- BaSrHfTiO6 [Pmmm]: MACE-MPA-0+D3(BJ) (machine-learned potential) arithmetic mean of the Voigt and Reuss shear moduli 102.3 GPa, polycrystalline Young's modulus (Hill) 256.2 GPa